Calculated properties

RbFeO6I (space group P312), at 20 GPa by hybrid DFT (HSE06) => crystal density 5.464 g/cm³, mean nearest-neighbour (NN) spacing 1.910 Å, minimum first-shell coordination distance d_min of Fe 1.833 Å, maximum distance from Fe to its first-shell neighbors 1.833 Å, relative volume variation -20.57 %
SmFeSn (space group P4/nmm) by DFT (PBEsol) => crystal density 7.946 g/cm³, mean nearest-neighbour (NN) spacing 2.817 Å, cell length a 4.316 Å, c-axis lattice parameter 7.288 Å, mean Sn-site bond distance (CN = 4) 2.637 Å